{"formula": "wurtzite Zn0.67Mg0.33O with 8.33% of the anions replaced by S", "case": "unstressed single-domain crystal, disorder represented by a single Zn32Mg16O44S4 quasirandom cell", "xc": "DFT-LDA", "remark": "not checked against measurements", "33 component of the piezoelectric stress tensor e [C m⁻²]": 1.39, "31 component of the piezoelectric stress tensor e [C m⁻²]": -0.62, "15 component of the piezoelectric stress tensor e [C m⁻²]": -0.47, "e31,f [C m⁻²]": -1.35}
{"formula": "the reaction Zr(cyclo[C(CH2)CHCHCHCH])* → Zr* + cyclo[C(CH2)CHCHCHCH]* on Si-terminated ZrSi2(021) (axes c < a < b)", "xc": "harmonic transition-state theory on rev-vdW-DF2", "remark": "this method missed its lab check on barriers; a much lower path may exist", "log₁₀ of the forward rate constant kf (s⁻¹) at 200 °C": -11.8, "log₁₀ of the forward rate constant kf (s⁻¹) at 300 °C": -7.4, "log₁₀ of the forward rate constant kf (s⁻¹) at 400 °C": -4.4, "log10 of the site-normalized backward rate constant in s⁻¹ at unit coverages, 300 °C": 5.2}
{"formula": "the gas-phase protolysis Ru(acac)3 + HI → Ru(acac)2I + Hacac", "case": "Hacac: acetylacetone (enol), acac: acetylacetonate", "xc": "ωB97M-V//ωB97X-D3(BJ)", "remark": "this method missed its lab check on transition metals' reaction enthalpies", "enthalpy change of the reaction at 298 K [kJ mol⁻¹]": 47.7, "reaction free energy ΔG at 100 °C and 1 bar [kJ mol⁻¹]": 28.4, "reaction free energy ΔG at 200 °C and 1 bar [kJ mol⁻¹]": 23.0, "reaction free energy ΔG at 300 °C and 1 bar [kJ mol⁻¹]": 17.8, "reaction free energy ΔG at 400 °C and 1 bar [kJ mol⁻¹]": 12.6}
{"formula": "bare Ta(110) slab", "case": "Si atom (bonded to N and 3 C; one of 2 alike) of intact adsorbed SiMe3(NHSiMe3), adsorbed at an areal density of 0.81/nm²", "xc": "RPBE ΔSCF on r2SCAN+rVV10 geometries", "remark": "not checked against measurements", "core-level Si 2p3/2 binding-energy shift (relative to Si bonded to N and 3 C in gaseous SiMe3(NHSiMe3), after adding the adsorbate-free surface's work function) [eV]": 0.23}
{"formula": "monoclinic ZrO2", "sg": "P21/c", "case": "Ga on Zr's site next to N on O's site, charge +2, on the O site with 3 Zr at 2.05 to 2.16 Å", "xc": "r2SCAN meta-GGA", "remark": "such values missed their lab check, which had only other elements", "initial-state Zr 3d core-level binding energy shift relative to the pristine crystal for an atom 2.7 Å from the defect center [eV]": 0.40, "initial-state Zr 3d core-level binding energy shift relative to the pristine crystal for an atom 3.4 Å from the defect center [eV]": 0.50, "ΔEB(Zr 3d) relative to the perfect crystal (initial state, mean of 2 atoms 3.7 Å from the defect centre) [eV]": 0.50}
{"formula": "amorphous phase of In-Ga-Zn-O with 3:1:1 cation stoichiometry", "case": "O atom (bonded to 3 In and 1 Zn; 3.36 Å from the defect) at an O vacancy (charge +2; the missing O was bonded to 2 In and 1 Ga; nearest metals Ga at 2.1 Å, In at 2.2 Å, In at 2.3 Å, In at 3.1 Å and Zn at 3.4 Å)", "xc": "r2SCAN meta-GGA", "remark": "not checked against measurements; a learned potential made the glass; without the cell's charged background, about 0.2 eV higher per unit of positive charge; with the core hole its sign may differ", "ΔEB(O 1s, initial state) with respect to the pristine-film O average [eV]": -0.07, "O 1s binding energy shift in the initial-state approximation, relative to the same atom without the defect [eV]": -0.02}
{"formula": "Si-O cleavage by aqueous HO2⁻ (O-O bond preserved) in a Si(OSiH3)(OH)2-OH cluster representing SiO2", "case": "3 additional explicit water molecules, 1 M etchant, associative mechanism", "xc": "ωB97M-V/C-PCM//B3LYP-D4", "remark": "this method missed its lab check", "ΔG of the reactant complex vs. separated reactants (25 °C) [kJ mol⁻¹]": -20.3, "ΔG of TS1 for Si-O bond formation at 25 °C with respect to the separate reactants [kJ mol⁻¹]": 13.1, "ΔGIM relative to the sum of the isolated reactants (adduct intermediate, T = 25 °C) [kJ mol⁻¹]": -5.4, "relative Gibbs energy of TS2 (Si-O cleavage and H transfer, 25 °C, separated reactants = 0) [kJ mol⁻¹]": 51.5, "free energy of the product complex with respect to the isolated reactants at 25 °C [kJ mol⁻¹]": -1.3}
{"formula": "α-cristobalite SiO2(101) with 4.9 single silanols per nm²", "case": "reaction O-SiH2(NEt2)* + N2H4 → O-SiH2(NHNH2)* + HNEt2 (co-reactant's ligand exchange; following O-H* + SiH2(NEt2)2 → O-SiH2(NEt2)* + HNEt2; the grafted Si is bonded to one O of the surface), 1.63 nm² cell", "xc": "transition-state theory on HSE06-D3(BJ)//r2SCAN+rVV10 with a ωB97M-V cluster correction", "remark": "r2SCAN+rVV10 missed its lab check on barriers; a higher saddle may lie on the way; the products lie above the transition state", "log10(k/s⁻¹) from the adsorbed state at 300 °C": 3.8, "log10(k/s⁻¹) from the adsorbed state at 400 °C": 4.9}
{"formula": "SiH3(ads) on (Ni,Si)-terminated NiSi(111) with Cl preadsorbed at 6.9 nm⁻²", "case": "surface cell area 1.16 nm²", "xc": "optB88-vdW//rev-vdW-DF2", "remark": "the same calculation in rev-vdW-DF2 missed its lab check on clean surfaces", "E_form using SiH4 gas and H2 gas as references [eV]": -0.39, "weakening of adsorption relative to the clean surface (positive if weaker) [eV]": 0.50}
{"formula": "the gas-phase protolysis ReF6 + HN(CH3)2 → Re(N(CH3)2)F5 + HF", "xc": "transition-state theory with Eckart tunneling on PW6B95-D3(BJ)//ωB97X-D3(BJ)", "remark": "the same calculation in ωB97M-V missed its lab check on rates; strong spin-orbit coupling is left out", "log₁₀[k∞(100 °C)/(cm³ molec⁻¹ s⁻¹)]": -19.9, "log₁₀[k∞(200 °C)/(cm³ molec⁻¹ s⁻¹)]": -18.9, "log₁₀[k∞(300 °C)/(cm³ molec⁻¹ s⁻¹)]": -18.2, "log₁₀[k∞(400 °C)/(cm³ molec⁻¹ s⁻¹)]": -17.7}
{"formula": "bare AlN(10-10)", "case": "ordered monolayer of the sulfonic acid C4H10O3S (R-SO3H → RSO3* + H*, R = butyl, H* on a surface anion), 3.24 molecules per nm², 1 per cell", "xc": "r2SCAN+rVV10 on rev-vdW-DF2 geometries", "remark": "this kind of calculation missed its lab check; such changes were mostly too negative", "work function change upon coating (vacuum level shift, no band bending) [eV]": -0.68}
{"formula": "ZrSSe (S-Zr-Se from the bottom) on PtSe2 bilayer sliding from AbC AcB to AbC BaC stacking", "case": "atomic planes listed from the bottom, A/B/C for anions, layers strained to share one in-plane unit cell", "xc": "r2SCAN+rVV10", "remark": "not checked against measurements", "lattice constant a [Å]": 3.709, "isotropic in-plane strain imposed on the PtSe2 layer [%]": 0.59, "(a − a0)/a0 of the ZrSSe (S-Zr-Se from the bottom) layer under biaxial strain [%]": -0.65, "magnitude of the electrostatic potential drop across a lone ZrSSe layer on this lattice [V]": 0.059, "change in the potential step ΔV = V(vacuum above) − V(vacuum below) [mV]": -92.1, "2D switchable OOP polarization (half the absolute change in dipole moment per area) [pC/m]": 0.408}
{"formula": "gas-phase reaction MoH2Cp2 + SiH(NH2)3 → MoH3Cp + Si(NH2)3(cyclo[CHCHCHCHCH])", "case": "second reactant: a molecular model of a hydride on nitride; surface modeled: silicon nitride", "xc": "PBE0-D3(BJ)//ωB97X-D3(BJ)", "remark": "not checked against measurements; the saddle lies below the separated products; another of the model's groups binds in the highest saddle, which may lie too low", "TS enthalpy relative to isolated reactants (triplet surface, T = 298 K) [kJ mol⁻¹]": 251.0}
{"formula": "lone Ag ad-atom on Mo(211)", "xc": "RPBE", "remark": "the same calculation in r2SCAN+rVV10 missed its lab check on metal adatoms", "adsorption energy referenced to the isolated gas-phase atom (negative if bound) [eV]": -2.456}
{"formula": "Hf1 O4 Zr1", "sg": "Pc, no. 7", "case": "complex formed by a lanthanum-on-zirconium substitution and a scandium-on-hafnium substitution, polar orthorhombic phase, Hf and Zr in alternate (001) planes, charge -1, spin 1/2, about C1 symmetry, nucleus: Sc with 7 O at 2.03 to 2.40 Å, part of the defect, 2.09 Å from the atom with the most spin", "xc": "DD-PBE0 on HSE06 geometries", "remark": "this charge is never the stable one", "spin density integrated over the atom's Voronoi cell [electrons]": -0.010}
{"formula": "wurtzite BeO", "case": "helium hopping between interstitial positions, path: the lowest for long-range travel along one line, charge 0", "xc": "r2SCAN meta-GGA", "remark": "not checked against measurements", "migration barrier [eV]": 1.84, "ΔVm (> 0 if the migration barrier rises under compression) [Å^3]": 2.2, "dE_m/dε for in-plane biaxial strain, (001) plane (ε > 0 in tension) [meV/%]": -160, "slope of the hopping barrier versus tensile strain for uniaxial loading along [100] [meV/%]": -60}